Simulation summary

Calculations on rhombohedral Bi4 Se3 Te1 [#166] ((0001) biaxial strain, ε = +2%) with PBEsol yield a volume of 28.4 Å³ per atom.
With PBE, we obtain for orthorhombic Pb2 Se3 Sn1 [#47] (P = 3 GPa) a density of states within about 0.4 eV of the Fermi level of 0.388 states/eV per atom.